Simulation summary

HSE predicts that a Si atom (bonded to 3 O at 1.63 to 1.64 Å; 0.0 Å from the defect's centre; 3.2 Å into the amorphous SiO2 from the interface) at a Si dangling bond (backed by three O) (charge 0; spin moment 1 μB; 3.2 Å into the amorphous SiO2 from the interface) in a stack of SiO2 on Si0.5Ge0.5(001) strained to Si (remark: one small model of the interface; the alloy is an ordered stand-in) has a q_Si (IAO, ground state) of 1.40 e.